DFT results

Zr-Ni-Pd-Sn compound Zr4NiPd3Sn4 (Fmm2)
functional: rev-vdW-DF2
formation energy per atom: -0.39 eV atom⁻¹